Simulation summary

## biaxially strained H-covered Ge(001)-(2×1), ε = −3.0%, reaction H* + H* → H2(g) (recombinative desorption) at the two atoms of one dimer (Ge-H and Ge-H), surface cell area 2.41 nm²
HSE06-D3(BJ)//r2SCAN+rVV10 results
remark: not checked against measurements
reaction energy with products at infinite separation: 1.39 eV
ΔE_r to the adsorbed product state, prior to desorption: 1.29 eV
desorption energy E_des (gaseous product): 0.10 eV